(11-22) YZr2 surface (P6/mmm) / r2SCAN / vacuum work function 3.43 eV
(211) cubic antiperovskite La3AlN surface / r2SCAN / vacuum work function 2.51 eV
(10-11) WCo5 surface (P63/mmc) / r2SCAN / vacuum work function 4.78 eV
(001) Zr3Ni surface (Cmcm), ISPIN = 1 / r2SCAN / vacuum work function 3.78 eV
BaLa3GeN2 (Cmcm), (021) surface / r2SCAN / vacuum work function 2.34 eV
(0001) NaLuPt6Au2B2 surface (P6/mmm) / r2SCAN / vacuum work function 4.09 eV
(010) YMg2Au surface (Cmcm) / r2SCAN / vacuum work function 2.96 eV
(100) SrCu7O12 surface (Im-3) / r2SCAN / vacuum work function 6.02 eV